Calculated properties

[r2SCAN] Li3Te2 [C2, No. 5]: formation enthalpy = -1.07 eV/atom
[r2SCAN+U] NiCu2O3 [P-1, No. 2]: theoretical energy band gap = 0.61 eV
[r2SCAN+U] NiCoO3 [Fddd]: calculated density = 5.49 g cm⁻³, signed distance to the hull of all other phases (positive above) = 113 meV per atom
[r2SCAN] Ta2PtSn3 [Cmmm]: calculated density = 11.10 g cm⁻³, signed distance to the hull of all other phases (positive above) = 264 meV per atom, E_coh per atom = 5.25 eV/atom, Fermi-level density of states = 0.50 per eV per atom
[r2SCAN+U+rVV10] Fe2NiCl6 [P-3m1, No. 164]: formation enthalpy = -1.16 eV/atom
[r2SCAN+U] Zr2MnO5 [Cmcm, No. 63]: bulk elastic modulus = 159 GPa
[r2SCAN] AgIr2Cr [P6_3/mmc, No. 194]: net spin moment = 0.00 μB per atom
[r2SCAN+U] CuTiO2 [Imma]: calculated density = 5.09 g cm⁻³, signed distance to the hull of all other phases (positive above) = 76 meV per atom, Fermi-level density of states = 0.09 per eV per atom
[r2SCAN+rVV10] SnZnSbAs [R3m, No. 160]: bulk elastic modulus = 55 GPa
[r2SCAN] MnGe2O6 [P4_2/mnm, No. 136]: formation enthalpy = -1.88 eV/atom
[r2SCAN] ZnK2P [R-3m, No. 166]: bulk elastic modulus = 15 GPa
[r2SCAN+U] grattarolaite (Fe3O7P) [R3m, No. 160]: theoretical energy band gap = 2.76 eV
[r2SCAN] ZrSc3N [P6_3/mmc, No. 194]: formation enthalpy = -0.81 eV/atom
[r2SCAN] (011) monoclinic GeO2 surface [P2_1/c, No. 14]: surface energy per unit area = 1.30 J m⁻²
[r2SCAN] RuSr2O5 [C2/m, No. 12]: average volume per atom = 13.2 Å³ per atom
[r2SCAN+U] Sr8Ti5Re3O24 [Pm-3m]: noncollinear (NCL) energy gain ΔE vs. the lowest collinear (CL) state = 22.1 meV per magnetic atom, noncollinear stabilization energy with the crystal structure held fixed = 23.4 meV per magnetic atom, noncoplanar energy gain ΔE vs. the lowest collinear or coplanar spin arrangement = 0.0 meV per magnetic atom, energy gain of the lowest magnetic state found (collinear or noncollinear) over the trial's own order = 41.0 meV per magnetic atom, angle between the nearest non-collinear spins = 120 °, m_net per magnetic atom (spins free to rotate) = 0.00 μ_B
[r2SCAN] GaMn4V3 [P4/mmm, No. 123]: modulus of elasticity in shear = 82 GPa, Young's modulus = 191 GPa
[PBEsol+DMFT at 600 K, paramagnetic] MnN [F-43m, No. 216], double counting: following, bands: pbesol, kelvin: 600: charge gap of the paramagnetic DMFT solution = 0.0 eV, largest screened local moment along one axis from paramagnetic DMFT = 3.10 μ_B, largest DMFT instantaneous on-site magnetic moment (z component) = 3.45 μ_B
[r2SCAN+rVV10] Y2Sc2ZrP3 [P-1]: formation enthalpy = -1.31 eV/atom
[r2SCAN+rVV10] Cu3InAlBi3 [P1]: average volume per atom = 24.1 Å³ per atom
[r2SCAN+rVV10] PtTi2Te4 [R-3m]: calculated density = 7.40 g cm⁻³, signed distance to the hull of all other phases (positive above) = 208 meV per atom, E_coh per atom = 4.30 eV/atom, Fermi-level density of states = 0.44 per eV per atom
[r2SCAN+rVV10] GeW2S6 [P21/c]: formation enthalpy = -0.70 eV/atom
[r2SCAN] Mg2MnRuN4 [P21/m]: signed distance to the hull of all other phases (positive above) = 37 meV per atom, E_coh per atom = 4.60 eV/atom
[r2SCAN] Sc2CoSrS6 [C2/m, No. 12]: net spin moment = 0.00 μB per atom